First-principles data

## orthorhombic Co1 Cu1 Pt1 S4 (Imma)
DFT (r2SCAN) results
gap slope with pressure: 2.4 meV/GPa
calculated gap slope with log volume: -0.29 eV
calculated least direct gap slope with log volume: -1.19 eV
hydrostatic bulk modulus: 119 GPa

## rhombohedral Ba3 O9 Tm4 (R32)
DFT (r2SCAN) results
remark: 4f levels left out
gap slope with pressure: 28.0 meV/GPa
calculated gap slope with log volume: -3.32 eV
calculated least direct gap slope with log volume: -3.32 eV
hydrostatic bulk modulus: 119 GPa

## cubic Ba2 Hf1 O6 Pt1 (Fm-3m)
DFT (r2SCAN) results
gap slope with pressure: 27.0 meV/GPa
calculated gap slope with log volume: -4.80 eV
calculated least direct gap slope with log volume: -4.79 eV
hydrostatic bulk modulus: 178 GPa

## schiavinatoite (NbBO4)
DFT (r2SCAN) results
gap slope with pressure: 23.4 meV/GPa
calculated gap slope with log volume: -6.40 eV
calculated least direct gap slope with log volume: -6.05 eV
hydrostatic bulk modulus: 273 GPa

## CrMoF5 (P21/c)
r²SCAN+U results
gap slope with pressure: -78.5 meV/GPa
calculated gap slope with log volume: 2.45 eV
calculated least direct gap slope with log volume: 2.47 eV
log moment slope with log volume: 0.06
hydrostatic bulk modulus: 31.2 GPa

## Sr(VO)2(PO4)2·4H2O (Cc)
r²SCAN+U results
gap slope with pressure: 8.4 meV/GPa
calculated gap slope with log volume: -0.65 eV
calculated least direct gap slope with log volume: -0.40 eV
log moment slope with log volume: 0.15
hydrostatic bulk modulus: 77.4 GPa

## calcium ferrite-type magnesium aluminate (Pnma)
DFT (r2SCAN) results
gap slope with pressure: 53.1 meV/GPa
calculated gap slope with log volume: -11.4 eV
calculated least direct gap slope with log volume: -11.4 eV
hydrostatic bulk modulus: 215 GPa
expt.: bulk modulus 213 GPa (calcium ferrite type, equation-of-state fit, K' fixed to 4)

## monoclinic Mg2 O7 P1 V1 (Cm)
DFT (r2SCAN) results
gap slope with pressure: 8.7 meV/GPa
calculated gap slope with log volume: -0.96 eV
hydrostatic bulk modulus: 111 GPa

## orthorhombic Cu1 Eu1 S3 Sm1 (Pnma)
DFT (r2SCAN) results
remark: 4f levels left out; 4f moments left out
gap slope with pressure: -7.5 meV/GPa
calculated gap slope with log volume: 0.44 eV
calculated least direct gap slope with log volume: 0.42 eV
log moment slope with log volume: 0.05
hydrostatic bulk modulus: 58.0 GPa

## Ca3Al2N4 (P21/c)
DFT (r2SCAN) results
gap slope with pressure: 57.0 meV/GPa
calculated gap slope with log volume: -6.38 eV
calculated least direct gap slope with log volume: -5.71 eV
hydrostatic bulk modulus: 112 GPa

## tetragonal Bi1 Ca4 O1 Sb1 (I4mm)
r²SCAN+rVV10 results
gap slope with pressure: -46.1 meV/GPa
calculated gap slope with log volume: 2.26 eV
calculated least direct gap slope with log volume: 1.58 eV
hydrostatic bulk modulus: 49.0 GPa

## rhombohedral Ba1 Bi2 S6 Sn1 (R3)
r²SCAN+rVV10 results
gap slope with pressure: -3.1 meV/GPa
calculated gap slope with log volume: 0.18 eV
calculated least direct gap slope with log volume: -0.79 eV
hydrostatic bulk modulus: 55.9 GPa